Computed values

[r²SCAN+rVV10] vitreous Al2O3, reaction Al-O + NH3 → Al-NH2 + H-O of one molecule with one Al-O bond, product side, one reacting bond of 1.83 Å picked for a low-energy TS, attacked Al centre bearing 5 O, departing O bearing 3 Al at 118° and 148° to the reacting bond (remark: a learned potential made the glass; other bonds change too): distance from the attacked Al to the leaving O = 2.82 Å, distance from the attacked Al to the molecule's N = 1.90 Å, distance from the molecule's N to the transferred H = 2.50 Å, distance from the leaving O to the transferred H = 0.97 Å